| Compound | Space group | System | Functional | Remark | Formation energy from the elements [eV/atom] |
|---|---|---|---|---|---|
| Ca3Au6Si2Ge4 | Fmm2 | - | PET-OMat-S (machine-learned potential) | - | -0.47 |
| MoCr$_2$W$_2$ZrN$_6$ | P312 | - | MS-PBEl | - | -0.31 |
| YK$_2$O$_6$I | Fm$\bar{3}$m | - | MACE-MPA-0 (machine-learned potential) | - | -1.87 |
| Pd2Ag5 | C2/c | - | r²SCAN+SOC | doubtful: it includes the strain energy of another functional's geometry | -0.06 |
| InMn$_7$Ti | Imm2 | - | BEEF-vdW | doubtful: it includes the strain energy of another functional's geometry | 0.11 |
| Hg$_2$Zn$_6$S$_6$TeSe | Imm2 | - | PET-OMAD-S (machine-learned potential) | - | -0.58 |
| Ti2Co3Al | Cmmm | - | r2SCAN meta-GGA | - | -0.51 |
| Pt$_2$NbSe$_3$Te$_3$ | Cm | - | rev-vdW-DF2 | - | -0.36 |
| Hf2SnS5Se | Cm | - | rev-vdW-DF2 | - | -1.25 |
| CdGePAs | I2$_1$2$_1$2$_1$ | - | r2SCAN meta-GGA | - | -0.16 |
| Mg2VI6 | C2/m | sheet, 1 layer | MACE-MPA-0+D3(BJ) (machine-learned potential) | - | -1.12 |
| GaInTe | P3m1 | - | r2SCAN meta-GGA | - | -0.19 |
| In$_4$K$_3$RbSb$_4$H$_4$ | R3m | - | AM05 | doubtful: it includes the strain energy of another functional's geometry | -0.31 |
| Ti2CSb | P63/mmc | - | SOGGA | doubtful: it includes the strain energy of another functional's geometry | -0.79 |
| PdBaO$_3$ | P6$_3$mc | - | r²SCAN+D3(BJ) | - | -1.67 |
| In$_2$AgMnSeS$_3$ | Cm | - | DFT (PBEsol) | - | -0.38 |
| AlIrTaLi | F$\bar{4}$3m | - | DFT (PBEsol) | - | -0.66 |
| WSeTe | Pmmn | - | rVV10 | - | -0.20 |
| SrBa | P$\bar{3}$m1 | - | HSE06 hybrid DFT | doubtful: it includes the strain energy of another functional's geometry | 0.02 |
| Al$_2$C | P$\bar{3}$m1 | - | DFT-LDA | doubtful: it includes the strain energy of another functional's geometry | -0.03 |
| Cu$_2$Ni$_4$Co | C2/m | - | r2SCAN meta-GGA | - | 0.04 |
| Al5Ga3Ge4O20 | P1 | - | r2SCAN meta-GGA | - | -2.49 |
| MnAgCuSiS$_4$ | I$\bar{4}$ | - | BEEF-vdW | - | -0.54 |
| Y$_5$SiTe$_5$ | C2/m | - | rev-vdW-DF2 | doubtful: it includes the strain energy of another functional's geometry | -1.46 |
| BaSr2Zr2PbO9 | P3m1 | - | MACE-MPA-0 (machine-learned potential) | - | -2.84 |
| Ga$_5$U$_3$ | Cmmm | - | BEEF-vdW | - | -0.17 |
| AlIn$_2$Zr$_3$ | P4/mmm | - | SevenNet-0 (machine-learned potential) | - | -0.40 |
| Mo$_3$S$_2$Se$_4$ | Cm | - | TPSS | doubtful: it includes the strain energy of another functional's geometry | -0.73 |
| Rb2TeCl4I2 | I4/m | - | LAK | doubtful: it includes the strain energy of another functional's geometry | -1.37 |
| GaIn$_4$ | P$\bar{1}$ | - | DFT (PBEsol) | - | 0.02 |
| Al$_8$Cd$_2$As$_7$PS$_2$ | Pm | - | PET-OMAD-S (machine-learned potential) | - | -0.50 |
| Au$_4$Pd$_2$Ba | I4/mmm | - | DFT (PBEsol) | - | -0.37 |